{"formula": "BiMnInO6", "sg": "P-31c, no. 163", "xc": "hybrid DFT (HSE06)", "calculated Eg (direct) [eV]": 2.75, "calculated band gap with SOC [eV]": 2.77}